Calculated properties

bare Rh(111) surface, ordered monolayer of the alkyne C20H38 (R-C≡CH → RCC* + ½ H2, R = octadecyl), grafting density 4.02 molecules/nm², 1 per simulation cell; optB88-vdW on rev-vdW-DF2 geometries (remark: not checked against measurements; noisy by about 0.05 eV); work function Φ of the uncoated substrate: 5.45 eV
the reaction SiBrI* → SiI* + Br* on Sc/Si-terminated ScSi(010) (axes c < a < b); r²SCAN+rVV10//rev-vdW-DF2 (remark: not checked against measurements); energy change of the surface reaction, each species adsorbed on its own: -1.81 eV
α-cristobalite SiO2(101) with 4.9 Q³ silanols/nm², N atom (in a molecule with no bond to the surface; bonded to C and W; one of 2 alike) of intact adsorbed W(NtBu)2(NMe2)2, surface concentration Γ = 0.61 nm⁻²; r²SCAN on r²SCAN+rVV10 geometries; Bader effective charge of nitrogen in the ground state: -1.24 e; Q_Bader of N (final state, incl. core-hole charge): -1.12 e; Bader electron gain ΔN of the adsorbate in response to core ionization (overestimates the transferred charge): 0.07; range of initial-state N 1s core-level shifts among like atoms (max − min): 0.07 eV
Si2 Ta1 [P6222, #180], point defect Pd_{Si}; r²SCAN (remark: not checked against measurements); Pd impurity formation energy, referenced to bulk Pd and bulk Si: 0.72 eV
SiHCl2 adsorbed on Si-terminated Mo3Si(110) precovered with 14.8 F per nm², 1.35 nm² cell; r²SCAN+rVV10//rev-vdW-DF2 (remark: the same calculation in rev-vdW-DF2 missed its lab check on clean surfaces; the surface itself rearranges; the layer rearranges into a higher form than its reference, and a lower one may exist; the layer has a lower arrangement that the search missed; may include a further rebuilding of the surface); formation energy taking HCl(g), SiH4(g) and H2(g) as reference states: -2.09 eV; ΔΔE_ads vs. clean surface (positive = weaker binding): 0.81 eV
bare (0001) surface of hexagonal La2O3, reaction La* + TaCl5(g) → [1 Ta in La's place, with 2 Cl adsorbed]* + LaCl3(g) at a top La atom (originally bonded to 6 O), 1.20 nm^2 surface supercell; r²SCAN+rVV10 (remark: not checked against measurements); ΔE_conv: -3.33 eV
amorphous Ga-Zn-O with Ga:Zn = 5:1, O atom (neighbours Ga at 1.88 Å (which has 4 O), Ga at 1.88 Å (5 O), Ga at 2.05 Å (6 O)), no defects, quench no. 2, restructured to lower energy, spectral broadening 1 eV, energy calibration based on the experimental peak position of ZnO; r²SCAN with half a core hole (remark: not checked against measurements; a learned potential made the glass); oxygen K-edge photoabsorption cross section at peak 1 of 2: 1.21 Mb; O K-edge absorption cross section at the 2nd of 2 peaks: 0.41 Mb
isolated Mo adatom at the B-type step (triangular microfacet) on Pd(111); transition-state theory on RPBE with PBEsol's prefactor (remark: the same calculation in r2SCAN+rVV10 missed its lab check on barriers; the adatom is metastable, as it's lower once it enters or rearranges the surface; functionals disagree on its spin; the slab's magnetism may be an artefact; only a scale, as the barrier is under 3 kT); adatom jump rate per path on the terrace at 25 °C: 1.2e+12 s⁻¹; adatom jump rate per path on the terrace at 100 °C: 1.5e+12 s⁻¹; adatom jump rate per path on the terrace at 250 °C: 2.1e+12 s⁻¹; adatom jump rate per path on the terrace at 400 °C: 2.5e+12 s⁻¹
WS2, 6 layers, stacking sequence AbA/BcB/CaC/AbA/CaC/BcB, site order: bottom to top, uppercase = anion; rev-vdW-DF2 (remark: not checked against measurements); VBM energy with the top-side vacuum level set to zero: -5.269 eV; conduction band minimum relative to the top vacuum level: -4.241 eV
short-circuited Mo(110)/wurtzite Al0.67Sc0.33N(0001)/Mo(110) capacitor, 8 cation planes thick, ordered alloy with zigzag chains of the rarer cation, at +2% biaxial strain, bcc Mo strained to fit the film, abrupt single-domain model; r²SCAN+rVV10 (remark: not checked against measurements; the electrode is strained by up to 5.7%); polarization along the film normal for the mid-film geometry at zero electric field, with respect to the layered hexagonal structure: 94.0 μC/cm²; electric displacement field at the center of the film: 94.8 μC/cm²; out-of-plane strain at the film centre with respect to bulk constrained to the same in-plane lattice: 0.4 %
a single Fe adatom at a B step (with a triangular microfacet) of Pt(111); transition-state theory on RPBE with PBEsol's prefactor (remark: the same calculation in r2SCAN+rVV10 missed its lab check on barriers); step-down hop rate per path at 25 °C: 13000 s⁻¹; step-down hop rate per path at 100 °C: 610000 s⁻¹; step-down hop rate per path at 250 °C: 5.1e+07 s⁻¹; step-down hop rate per path at 400 °C: 5.9e+08 s⁻¹
monoclinic HfO2 [P21/c, #14], Lu_{Hf}–Ti_{Hf} pair, charge 0, spin 1/2, about C1 symmetry, nucleus: O with 1 Ti at 2.08 Å and 2 Hf at 2.23 to 2.27 Å, with the most spin; HSE06; ¹⁷O HFC principal value A_ii (lowest in magnitude): 72.7 MHz; oxygen-17 hyperfine interaction tensor eigenvalue with the middle absolute value: 74.3 MHz; oxygen-17 hyperfine interaction tensor eigenvalue farthest from zero: -294 MHz; core-polarisation term of the isotropic ¹⁷O HFCC: 105 MHz
diamond (C), point defect Tc_{C}, total spin moment of 1 μB in the 0 charge state and 0 μB in the -1 charge state; HSE06 (remark: such values missed their lab check); Franck–Condon energy E_FC in final charge state 0, from the ground-state geometry of initial charge state -1: 0.03 eV; S (q = 0, from the q = -1 geometry): 0.34; energy of the effective phonon mode at charge 0, 1D configuration coordinate for the 0/-1 transition: 89 meV; Franck–Condon energy E_FC in final charge state -1, from the ground-state geometry of initial charge state 0: 0.03 eV; S (q = -1, from the q = 0 geometry): 0.35; energy of the effective phonon mode at charge -1, 1D configuration coordinate for the 0/-1 transition: 91 meV
O-doped GaAlAs2 (P-4m2, 3.12% of As sites substituted, 6.8×10²⁰ cm⁻³), chemically ordered alloy, neutral supercell dopants, host r2SCAN lattice constants, m site symmetry, SOC neglected; TASK on r²SCAN geometries (remark: not checked against measurements; another form is close in energy, and other methods may prefer it); undoped-host Γ-valley offset E_Γ − E_c: 0.160 eV; change from undoped to doped in the band-edge-referenced energy of the conduction valley at k = 0: -0.096 eV; energy of the conduction-band valley on the Γ→M line at 0.94 of its length relative to the CB minimum, undoped host: 0.352 eV; doped-minus-undoped energy of the conduction valley at 0.94 of the way from Γ to M relative to the conduction band edge: 0.025 eV
Ga1 N1, In_{Ga}–Va_{Ga} pair, charge -2, spin 1/2, about Cs symmetry, nucleus: N with 3 Ga at 1.85 to 1.86 Å, 3.41 Å from the atom with the most spin, mean of 2 alike; r²SCAN on HSE06 geometries; ¹⁴N quadrupole coupling constant e²qQ/h: -2.09 MHz; Voronoi spin population of the atom: 0.058 electrons
Al1 N1, Y_{Al}–Va_{Al} pair, charge 0, spin 3/2, about Cs symmetry, nucleus: Al with 4 N at 1.87 to 1.89 Å, 1.87 Å from the atom with the most spin, mean of 2 alike; r²SCAN on HSE06 geometries; quadrupole coupling constant C_Q(²⁷Al): -3.18 MHz; Voronoi spin population of the atom: -0.002 electrons
O monovacancy near the interface of Al2O3-capped, Ga-terminated GaSb(001), 0.2 Å into the amorphous Al2O3 from interface 1, the upper cation-terminated (001) face of GaSb against Al2O3, total charge +1, reaction: H in the O vacancy → the vacancy + H on a nearby anion; HISS + transition-state theory with a kT/h prefactor (remark: one path at one site in one model; the products have a lower arrangement; not checked against measurements); zero-point-corrected log10 of the reverse reaction rate in s⁻¹ at 125 °C: 5.2; zero-point-corrected log10 of the reverse reaction rate in s⁻¹ at 400 °C: 8.6
surface Al(CH3)Cl splitting into AlCl and CH3, all adsorbed, on Al/Rh-terminated RhAl(110) precovered with 5.9 Al(CH3) per nm², cell cross-section 1.01 nm^2; rev-vdW-DF2 (remark: this method missed its lab check on clean surfaces' barriers; the layer rearranges into a higher form than its reference, and a lower one may exist; a lower path, on which other bonds change too, may exist; only an estimate, as no saddle converged); activation energy (E_a) relative to the adsorbed reactant state: 3.50 eV; E_TS − E(separately adsorbed products): 2.25 eV; difference in gas-referenced transition-state energy between the covered and clean surfaces (covered − clean): 3.37 eV
fluorinated wurtzite-phase ZnO(10-10) carrying 11.9 F/nm², O atom (bonded to C, and to Zn of the surface; accepting an H bond from O) of intact adsorbed hexafluoroacetylacetone (enol), surface concentration Γ = 0.75 nm⁻²; r²SCAN ΔSCF on r²SCAN+rVV10 geometries (remark: its lab check passed, but had no case like this; the surface is metastable, as it has a lower form; at best metastable, as a reacted form is lower; a bond of the surface opens; less sure, as electrons probably drifted into a level that the hole pulls down); O 1s binding energy (referenced to the vacuum level of the adsorbate-free surface, calibrated to one measured line): 539.41 eV; O 1s chemical shift referenced to the substrate's own O 1s line: 2.24 eV; screening component of the substrate-referenced oxygen 1s binding-energy shift: 1.18 eV
amorphous In-Zn-O with In:Zn = 1:2, Zn atom (bonded to 5 O; to 4 O without the defect; 3.85 Å from the defect) at an O vacancy (charge +2; the missing O was bonded to 1 In and 3 Zn; nearest metals Zn at 1.6 Å, Zn at 2.2 Å, Zn at 2.2 Å, In at 3.2 Å and In at 3.3 Å); HSE06 on r²SCAN geometries (remark: such values missed their lab check; a learned potential made the glass; includes a lasting rearrangement of the glass); ⁶⁷Zn quadrupolar coupling constant C_Q: -23.5 MHz
gaseous BMe(OH), name: hydroxo(methyl)boron; G0W0@ωB97X-D3(BJ)//ωB97X-D3(BJ) (remark: not checked against measurements); binding energy of the occupied level numbered 7 from the HOMO, degenerate sets counted once: 14.9 eV; binding energy of the occupied level numbered 8 from the HOMO, degenerate sets counted once: 15.5 eV; binding energy of the occupied level numbered 9 from the HOMO, degenerate sets counted once: 19.4 eV; binding energy of the occupied level numbered 10 from the HOMO, degenerate sets counted once: 23.0 eV; binding energy of the occupied level numbered 11 from the HOMO, degenerate sets counted once: 32.5 eV
Ga2O3 with an amorphous structure, O atom (bonded to 3 Ga at 1.80 to 2.15 Å), pristine, quenched model 6; r²SCAN (remark: such values missed their lab check; a learned potential made the glass); ¹⁷O quadrupole coupling C_Q (eQV_zz/h): 5.17 MHz; quadrupolar asymmetry parameter η_Q: 0.72
bond-breaking step SiH(CH3)3* → Si(CH3)3* + H* on fluorine-precovered ruthenium (0001), 11.8 F nm⁻², cell cross-section 1.02 nm^2; harmonic transition-state theory on RPBE//rev-vdW-DF2 (remark: the barrier may be too high, as the path starts above the reactants' lowest state; may be too fast, as any rise to the separated fragments isn't counted; the reactant is unbound in this method, so this means little); log₁₀ of the forward rate constant k_f (s⁻¹) at 200 °C: -4.6; log₁₀ of the forward rate constant k_f (s⁻¹) at 300 °C: -1.5; log₁₀ of the forward rate constant k_f (s⁻¹) at 400 °C: 0.6
Nb/Si(100)-p(2×2) (single adatom, clean surface with buckled dimers); PBEsol (remark: the same calculation in r2SCAN+rVV10 missed its lab check on metal adatoms); adatom adsorption energy, E_ads = E(slab+atom) − E(slab) − E(atom): -6.748 eV